compound  space group  system  method  cell volume per atom [Å3/atom]
Ti₃NbSi₈  Amm2, orthorhombic  -  DFT-r2SCAN  14.4
Fe2MnNi2  I4mm  -  PET-OMat-S (machine-learned potential)  11.3
MoSi2-type Au₂Al  I4/mmm, tetragonal  16 GPa  DFT-PBEsol  14.8
MoRu₃  Pm3̄m, cubic  -  DFT-PBE  14.3
Sr₂TiHfO₆  P4/mmm, tetragonal  -  MS2  12.9
TaGe  Pm, monoclinic  -  DFT-PBE  18.1
InGa₄As₅  Imm2, orthorhombic  -  AM05  24.4
SnGe2Si5  P3m1  -  GFN1-xTB (tight binding)  23.5